Computed values

crystal; case; method; remark; result
unsupported 5-cation-layer (111) slab cleaved from ferroelectric o-Hf0.5Zr0.5O2 (Pca21); spontaneous polarization along c, Hf and Zr on alternating atomic planes, 1 × 2 lateral cell, positive face gains and negative face loses 1 O²⁻ per 91 Å²; one-shot HSE06 on r2SCAN+rVV10 orbitals and geometries; "not checked against measurements; the k-mesh can miss a band edge"; "ionization energy at the positive polar face 7.76 eV; IP (P⁻ surface) 7.50 eV; χ (P⁺ surface) 2.35 eV; electron affinity (negative polarization face) 2.09 eV; computed band gap E_g (counting any surface states) 5.41 eV"
free-standing SnO2 in the rutile structure (P42/mnm, (110) slab, thickness = 4 cation layers); 2×1 cell, with 2 × (O replaced by 2 F) on each face per 43 Å² cell; r2SCAN+rVV10; "not checked against measurements; the k-mesh can miss a band edge"; "ionisation potential averaged over the two faces 9.93 eV; χ (mean of both faces) 7.80 eV; computed band gap E_g (counting any surface states) 2.12 eV"
t-ZrO2 (101) slab in vacuum (P42/nmc, 5 cation layers); indexing cell 3.6 Å × 3.6 Å × 5.2 Å, NH3 uptake of 1 per 45 Å² per side; one-shot HSE06 on r2SCAN+rVV10 orbitals and geometries; "not checked against measurements; sensitive to the arrangement of H; the k-mesh can miss a band edge"; "ionisation potential averaged over the two faces 6.46 eV; χ (mean of both faces) 0.93 eV; computed band gap E_g (counting any surface states) 5.54 eV"
(100)-oriented freestanding β-Ga2O3 (C2/m) film 6 cation layers thick; 12.2 × 3.0 × 5.8 Å cell setting, +2% equibiaxial strain, adsorbate-free; r2SCAN+rVV10; "not checked against measurements; the k-mesh can miss a band edge"; "ionisation potential averaged over the two faces 7.29 eV; χ (mean of both faces) 4.54 eV; computed band gap E_g (counting any surface states) 2.75 eV"
a free-standing (001) film of 6 cation layers cut from polar orthorhombic (Pca21) HfO2; polar axis c, at +1.5% biaxial strain, with 1 × (OH⁻ added on the positive face and H⁺ added on the negative face) per 27 Å² cell; HSE06 on r2SCAN+rVV10 geometries; "not checked against measurements; sensitive to the arrangement of H; the k-mesh can miss a band edge"; "ionization energy at the positive polar face 7.46 eV; IP (P⁻ surface) 7.10 eV; χ (P⁺ surface) 2.44 eV; electron affinity (negative polarization face) 2.08 eV; computed band gap E_g (counting any surface states) 5.03 eV"
6-cation-layer free-standing (0001) slab of hexagonal wurtzite GaN (P63mc); cell: 2×2, cell area: 35 Å², adsorbates per cell: 3 × (F⁻ on positive face + H⁺ on negative face); r2SCAN+rVV10; "not checked against measurements; sensitive to the arrangement of H; the k-mesh can miss a band edge"; "ionization energy at the positive polar face 7.60 eV; IP (P⁻ surface) 4.23 eV; χ (P⁺ surface) 5.28 eV; electron affinity (negative polarization face) 1.92 eV; computed band gap E_g (counting any surface states) 2.32 eV"
unsupported (11-20) slab of corundum-type α-Al2O3 (space group R-3c) containing 6 cation layers; indexing cell 4.8 Å × 4.8 Å × 13.0 Å, HF uptake of 2 per 36 Å² per side; one-shot HSE06 on r2SCAN+rVV10 orbitals and geometries; "not checked against measurements; sensitive to the arrangement of H; the k-mesh can miss a band edge"; "ionisation potential averaged over the two faces 8.68 eV; χ (mean of both faces) 1.68 eV; computed band gap E_g (counting any surface states) 7.00 eV"
a free-standing (001) film of 2 cation layers cut from anatase (I41/amd) TiO2; bare; r2SCAN+rVV10; "not checked against measurements; the k-mesh can miss a band edge"; "ionisation potential averaged over the two faces 6.96 eV; χ (mean of both faces) 3.96 eV; computed band gap E_g (counting any surface states) 3.00 eV"